DFT results

Compound, Symmetry, Case, Theory, Result
Ag2SiF6, Fm-3m, -, vdW-DF-cx, calculated density 5.25 g/cc; energy relative to competing phases 9 meV/atom
LiMg3InTe4, P3m1, -, r2SCAN+rVV10, formation energy -0.9 eV/atom
In4SiP, P-3m1, -, "r2SCAN, from the optical spectrum", ħω_p (Drude) 5.73 eV
ThAl, "Cmcm, No. 63", -, r²SCAN, cell volume per atom 27 Å3/atom
Sb4Te2Se, R-3m, -, LDA, calculated density 6.71 g/cc; total DOS at the Fermi energy 0.03 per eV per atom
Li6Zr4S11, "C2/m, No. 12", -, r²SCAN, formation energy -1.7 eV/atom
MgPd2Cd, "P4/mmm, No. 123", -, GGA-PBEsol, electrical resistivity at 300 K 5 uOhm cm
CuGeSiP3, "Cc, No. 9", "temperature: 300, doping: 20", r²SCAN, "conductivity effective mass at an electron concentration of 10²⁰ cm⁻³ and 300 K 0.37 m0; complexity factor (n-type, 10²⁰ carriers/cm³, 300 K) 3.4; best-axis power factor S²σ at optimal electron doping at 300 K for a relaxation time of 10 fs 19.9 μW/(cm K²); inertial (conductivity) effective mass at 300 K with 10²⁰ holes/cm³ 0.41 m0; complexity factor Nv*K* at a hole doping level of 10²⁰ cm⁻³ and T = 300 K 4.8; maximum p-type power factor along the best axis at 300 K (τ = 10 fs) 30.4 μW/(cm K²)"
KBa2LuSi2O8, "C2/c, No. 15", -, r²SCAN, cell volume per atom 15 Å3/atom
Nb2CdC, "R-3m, No. 166", -, anisotropic Eliashberg theory in PBEsol, critical temperature within the anisotropic Migdal–Eliashberg formalism 0.3 K
KLi4Sb4, Immm, "wavelength: 633, thickness: 10", "PBEsol, from the optical spectrum", ħω_p (Drude) 5.66 eV
GaO, "P63/mmc, No. 194", -, r2SCAN+rVV10 with independent particles and HSE06's gap, high-frequency dielectric constant ε∞ in the independent-particle approximation 4.79; polarization anisotropy of the absorption onset 1.55 eV; photovoltaic efficiency limit for an absorber thickness of 500 nm 12.7 %; abs. coeff. (589 nm) 0.00 per μm
MgZnMo3N5, "P3m1, No. 156", -, "a learned potential, quasi-harmonic to first order, on a structure that the potential relaxed and DFT didn't", "orientationally averaged coefficient of linear thermal expansion α at 300 K from a machine-learned interatomic potential 6.2 ppm/K; average linear CTE (300–1000 K, MLIP) 7.7 ppm/K; thermodynamic Grüneisen parameter at 300 K computed with a machine-learned interatomic potential 1.69; constant-volume temperature derivative of pressure at 300 K from a machine-learned force field 5.18 MPa/K; a-axis CTE at 300 K (MLIP) 5.8 ppm/K; linear thermal expansion coefficient along the b axis at 300 K from a machine-learned potential 5.8 ppm/K"
elpasolite Cs2KLuF6, -, "gap: HSE06, wavelength: 589, thickness: 500", "r2SCAN with independent particles and HSE06's gap, at 589 nm", real part of the refractive index at 589 nm (provided the direct gap exceeds the photon energy) 1.47; Δn at 589 nm (for hν < direct Eg) 0.000
InTeCl, "Pnnm, No. 58", -, r2SCAN+rVV10, hole effective mass in the heaviest direction 1.41 m0; separation ΔE between the top valence band and the next lower band at the hole band edge 0.03 eV; minimum CB to CB+1 separation ΔE_min around the CBM 0.36 eV; minimum splitting between the top two valence bands near the VBM 0.00 eV; magnitude of the exchange splitting of the conduction band edge 0.00 eV; abs(Ev↑ − Ev↓) 0.00 eV
Au3TlSi, "Amm2, No. 38", -, r²SCAN, total magnetic moment per atom 0.0 μB/atom
PbGe2O5, C2/c, -, HSE, theoretical band gap Eg 3.7 eV
Co2NiBe3, "Cmcm, No. 63", element: Ni, "r2SCAN, harmonic", RMS displacement of Ni along one axis at 298 K (r2SCAN) 0.058 Å
ScZr2NbGa2, P-3m1, -, r²SCAN, cell volume per atom 19 Å3/atom
Ca2Mg2Pd, I4/mmm, -, r²SCAN, total magnetic moment per atom 0.0 μB/atom
Lu2YS4, C2/m, "wavelength: 633, thickness: 10", GGA-PBEsol, b* value -15; C* 15; flat-surface absorptance averaged over the solar spectrum 67 %; luminous transmittance in daylight (10 nm film) 86 %; hyperbolic window width ΔE 0.04 eV; absolute reflectance anisotropy between polarizations at 633 nm 6 points
Bi2Te, "P-3m1, No. 164", -, r²SCAN, total magnetic moment per atom 0.0 μB/atom
LiBiO3, "R3c, No. 161", -, r²SCAN, total magnetic moment per atom 0.0 μB/atom
Sr2Cu2I, "R-3m, No. 166", -, r²SCAN, calculated density 4.90 g/cc; cohesive energy 3.20 eV/atom; total DOS at the Fermi energy 0.46 per eV per atom